Calculated properties

When one adsorbed Co atom on a (111)-oriented Au substrate compressed by 1.5% along both in-plane directions is calculated with r²SCAN+rVV10, the shortest adatom–Au bond length at the global-minimum site is 2.51 Å, the adatom height at the lowest-energy site, relative to the outermost atom of the clean surface is 1.83 Å, the Bader partial charge at the energetically preferred site is 0.50 e, the magnitude of the adatom's Hirshfeld magnetic moment (spin only) at the lowest-energy site is 2.18 μ_B and the hcp-hollow energy minus fcc-hollow energy is 0.019 eV.